Simulation summary

NaBa3SbO6 (R-3c) was studied in DFT-LDA, where its density equals 6.135 g/cm3, its average nearest-neighbor distance ⟨d_NN⟩ equals 2.223 Å, its lattice parameter a equals 10.16 Å, its c lattice constant equals 11.85 Å and its average distance from Sb to its 6 nearest neighbors equals 2.019 Å. sodium silver gold oxide (Na6AgAuO2) (Fm-3m, No. 225) was studied in DFT (PBEsol), where its density equals 4.124 g/cm3, its average nearest-neighbor distance ⟨d_NN⟩ equals 2.475 Å, its lattice parameter a equals 9.144 Å, its average distance from Au to its 12 nearest neighbors equals 3.233 Å and its average distance from Ag to its 12 nearest neighbors equals 3.233 Å. Within DFT (PBEsol), scandium gallium oxide (ScGa3O6) (R3, No. 146) is found to have a density of 5.540 g/cm3, an average nearest-neighbor distance ⟨d_NN⟩ of 1.964 Å, a lattice parameter a of 5.135 Å, a c lattice constant of 13.79 Å, an average distance from Sc to its 6 nearest neighbors of 2.145 Å and an average distance from Ga to its 6 nearest neighbors of 2.011 Å. ordered Sn0.625Ge0.125Si0.25 (Cm, No. 8) was studied in DFT (PBE), where its density equals 4.909 g/cm3, its average nearest-neighbor distance ⟨d_NN⟩ equals 2.667 Å, its lattice parameter a equals 14.66 Å, its unit cell dimension b equals 4.416 Å, its c lattice constant equals 7.663 Å and its lattice angle β of the conventional cell equals 99.98 °. defect chalcopyrite CdIn2Se4 (I-4) was studied in DFT (PBE), where its density equals 5.139 g/cm3, its average nearest-neighbor distance ⟨d_NN⟩ equals 2.646 Å, its lattice parameter a equals 6.004 Å, its c lattice constant equals 11.79 Å and its average distance from In to its 4 nearest neighbors equals 2.639 Å. Measurements on it find a density of 5.54 g/cm³ (β) and a = 5.81, c = 11.62 Å (β). Within DFT (PBE), ordered Sc0.5Al0.5N (P3m1, No. 156) is found to have a density of 3.310 g/cm3, an average nearest-neighbor distance ⟨d_NN⟩ of 1.969 Å, a lattice parameter a of 3.316 Å, a c lattice constant of 15.80 Å and an average distance from Sc to its 4 nearest neighbors of 2.066 Å. Within DFT (PBEsol), Nb4CN4 (I4/m) is found to have a density of 7.177 g/cm3, an average nearest-neighbor distance ⟨d_NN⟩ of 2.100 Å, a lattice parameter a of 6.945 Å, a c lattice constant of 4.218 Å, an average distance from N to its 4 nearest neighbors of 2.151 Å and an average distance from C to its 4 nearest neighbors of 2.085 Å. SeS5 (C2, No. 5) was studied in PBE+D3(BJ), where its density equals 2.778 g/cm3, its average nearest-neighbor distance ⟨d_NN⟩ equals 2.112 Å, its lattice parameter a equals 11.80 Å, its unit cell dimension b equals 4.169 Å, its c lattice constant equals 7.562 Å and its lattice angle β of the conventional cell equals 129.7 °. Within DFT (PBE), titanium vanadium molybdenum silicide (TiV2MoSi8) (Pmm2, No. 25) is found to have a density of 4.732 g/cm3, an average nearest-neighbor distance ⟨d_NN⟩ of 2.479 Å, a lattice parameter a of 3.451 Å, a unit cell dimension b of 3.548 Å, a c lattice constant of 13.48 Å and an average distance from V to its 8 nearest neighbors of 2.550 Å. Within DFT (PBE), Al3SbP2 (Cc, No. 9) is found to have a density of 3.109 g/cm3, an average nearest-neighbor distance ⟨d_NN⟩ of 2.431 Å, a lattice parameter a of 7.018 Å, a unit cell dimension b of 12.18 Å, a c lattice constant of 7.003 Å and a lattice angle β of the conventional cell of 109.2 °. Zn4TeSe2S (P-42m, No. 111) was studied in DFT (PBEsol), where its density equals 5.251 g/cm3, its average nearest-neighbor distance ⟨d_NN⟩ equals 2.412 Å, its lattice parameter a equals 5.677 Å, its c lattice constant equals 5.683 Å, its average distance from Se to its 4 nearest neighbors equals 2.457 Å and its average distance from Te to its 4 nearest neighbors equals 2.569 Å. Within DFT (PBEsol), PTO (I4/mcm, No. 140) is found to have a density of 8.351 g/cm3, an average nearest-neighbor distance ⟨d_NN⟩ of 2.105 Å, a lattice parameter a of 5.537 Å, a c lattice constant of 7.864 Å and an average distance from Pb to its 12 nearest neighbors of 2.774 Å. Measurements on PbTiO3 (P4mm) find a density of 7.9 g/cm³ (single crystal). Within DFT (PBEsol), Li6Sb2Se5S (P1, No. 1) is found to have a density of 3.885 g/cm3, an average nearest-neighbor distance ⟨d_NN⟩ of 2.539 Å, a lattice parameter a of 7.303 Å, a unit cell dimension b of 7.305 Å, a c lattice constant of 7.794 Å and an average distance from S to its 5 nearest neighbors of 2.497 Å. Within DFT (PBEsol), Zn6SeS2Te3 (P31m, No. 157) is found to have a density of 5.302 g/cm3, an average nearest-neighbor distance ⟨d_NN⟩ of 2.418 Å, a lattice parameter a of 7.045 Å, a c lattice constant of 6.690 Å, an average distance from Se to its 4 nearest neighbors of 2.502 Å and an average distance from S to its 4 nearest neighbors of 2.382 Å. Rh3Co7Ru2 intermetallic (P321, No. 150) was studied in DFT (PBEsol), where its density equals 10.95 g/cm3, its average nearest-neighbor distance ⟨d_NN⟩ equals 2.470 Å, its lattice parameter a equals 4.455 Å, its c lattice constant equals 8.144 Å, its average distance from Co to its 12 nearest neighbors equals 2.530 Å and its average distance from Ru to its 12 nearest neighbors equals 2.549 Å. Within r2SCAN meta-GGA, SnGe4CSi14 (P1) is found to have a density of 3.393 g/cm3, an average nearest-neighbor distance ⟨d_NN⟩ of 2.256 Å, a lattice parameter a of 6.622 Å, a unit cell dimension b of 6.627 Å, a c lattice constant of 10.16 Å and an average distance from C to its 4 nearest neighbors of 1.994 Å. Within DFT (PBEsol), zirconium tantalum carbide (Zr3TaC4) (Pm-3m, No. 221) is found to have a density of 8.555 g/cm3, an average nearest-neighbor distance ⟨d_NN⟩ of 2.302 Å, a lattice parameter a of 4.604 Å, an average distance from Zr to its 6 nearest neighbors of 2.302 Å and an average distance from Ta to its 6 nearest neighbors of 2.302 Å. lead iron sulfide (PbFe2S3) (Cmcm, No. 63) was studied in DFT (PBEsol), where its density equals 6.564 g/cm3, its average nearest-neighbor distance ⟨d_NN⟩ equals 2.309 Å, its lattice parameter a equals 7.452 Å, its unit cell dimension b equals 11.02 Å, its c lattice constant equals 5.114 Å and its average distance from Pb to its 18 nearest neighbors equals 3.435 Å. Within DFT (PBEsol), yttrium phosphide (I4/mmm, No. 139) is found to have a density of 4.527 g/cm3, an average nearest-neighbor distance ⟨d_NN⟩ of 2.801 Å and an average distance from P to its 6 nearest neighbors of 2.801 Å. Experiment gives YP (Fm-3m) a density of 4.32 g/cm³ (X-ray). Li2Zn2AsP (P-4m2, No. 115) was studied in DFT (PBE), where its density equals 4.135 g/cm3, its average nearest-neighbor distance ⟨d_NN⟩ equals 2.521 Å, its average distance from P to its 8 nearest neighbors equals 2.516 Å and its average distance from As to its 8 nearest neighbors equals 2.560 Å. Within r2SCAN meta-GGA, Nb2WTaMo intermetallic (Amm2, No. 38) is found to have a density of 12.63 g/cm3, an average nearest-neighbor distance ⟨d_NN⟩ of 2.762 Å, a lattice parameter a of 3.228 Å, a unit cell dimension b of 4.549 Å, a c lattice constant of 23.15 Å and an average distance from Mo to its 8 nearest neighbors of 2.777 Å. Within DFT (PBE), HfIr3Co2RhAs4 (Amm2) is found to have a density of 12.79 g/cm3, an average nearest-neighbor distance ⟨d_NN⟩ of 2.459 Å, a lattice parameter a of 3.689 Å, a unit cell dimension b of 7.241 Å, a c lattice constant of 12.40 Å and an average distance from Rh to its 2 nearest neighbors of 2.353 Å. Within DFT (PBEsol), Au2PTe3I2 (Pm) is found to have a density of 7.814 g/cm3, an average nearest-neighbor distance ⟨d_NN⟩ of 2.753 Å, a lattice parameter a of 4.507 Å, a unit cell dimension b of 4.010 Å, a c lattice constant of 12.49 Å and a lattice angle β of the conventional cell of 92.44 °. sodium lithium rhodium oxide (Na2LiRh3O6) (C2/m, No. 12) was studied in DFT (PBE), where its density equals 5.902 g/cm3, its average nearest-neighbor distance ⟨d_NN⟩ equals 2.139 Å, its lattice parameter a equals 5.435 Å, its unit cell dimension b equals 9.407 Å, its c lattice constant equals 5.355 Å and its lattice angle β of the conventional cell equals 109.9 °. Within r2SCAN meta-GGA, CdPbSSe (I-4m2, No. 119) is found to have a density of 7.136 g/cm3, an average nearest-neighbor distance ⟨d_NN⟩ of 2.748 Å, a lattice parameter a of 5.937 Å, a c lattice constant of 11.37 Å, an average distance from Pb to its 6 nearest neighbors of 2.987 Å and an average distance from Cd to its 6 nearest neighbors of 2.873 Å. YAgAu3In intermetallic (R3m, No. 160) was studied in DFT-LDA, where its density equals 13.03 g/cm3, its average nearest-neighbor distance ⟨d_NN⟩ equals 2.858 Å, its lattice parameter a equals 5.494 Å, its c lattice constant equals 13.20 Å, its average distance from Ag to its 6 nearest neighbors equals 2.712 Å and its average distance from Au to its 6 nearest neighbors equals 2.735 Å. Within DFT (PBE), zinc selenide (P4_2/mnm, No. 136) is found to have a density of 4.814 g/cm3, an average nearest-neighbor distance ⟨d_NN⟩ of 2.462 Å, a lattice parameter a of 6.996 Å, a c lattice constant of 4.069 Å and an average distance from Se to its 4 nearest neighbors of 2.490 Å. Experimentally, ZnSe (zincblende, F-43m) has a density of 5.27 g/cm³. magnesium cadmium oxide (MgCd2O3) (Cm, No. 8) was studied in DFT (PBEsol), where its density equals 5.599 g/cm3, its average nearest-neighbor distance ⟨d_NN⟩ equals 2.065 Å, its lattice parameter a equals 12.73 Å, its unit cell dimension b equals 3.469 Å, its c lattice constant equals 8.219 Å and its lattice angle β of the conventional cell equals 103.8 °. Within DFT (PBEsol), As3N5 (Imm2, No. 44) is found to have a density of 5.385 g/cm3, an average nearest-neighbor distance ⟨d_NN⟩ of 1.825 Å, a lattice parameter a of 2.854 Å, a unit cell dimension b of 13.70 Å, a c lattice constant of 4.649 Å and an average distance from As to its 4 nearest neighbors of 1.853 Å. Na3LiC2O6 (Cm, No. 8) was studied in DFT (PBE), where its density equals 2.241 g/cm3, its average nearest-neighbor distance ⟨d_NN⟩ equals 1.624 Å, its lattice parameter a equals 9.387 Å, its unit cell dimension b equals 5.141 Å, its c lattice constant equals 6.100 Å and its lattice angle β of the conventional cell equals 99.42 °. Within DFT (PBEsol), Sr2CaMgF8 (I4/mmm) is found to have a density of 3.940 g/cm3, an average nearest-neighbor distance ⟨d_NN⟩ of 2.293 Å, a lattice parameter a of 5.460 Å, a c lattice constant of 11.07 Å, an average distance from Ca to its 8 nearest neighbors of 2.373 Å and an average distance from Mg to its 8 nearest neighbors of 2.251 Å. HfZrNb2O8 (I-42m) was studied in DFT (PBEsol), where its density equals 7.612 g/cm3, its average nearest-neighbor distance ⟨d_NN⟩ equals 2.048 Å, its lattice parameter a equals 5.021 Å, its c lattice constant equals 10.10 Å, its average distance from Hf to its 4 nearest neighbors equals 2.051 Å and its average distance from Zr to its 4 nearest neighbors equals 2.082 Å.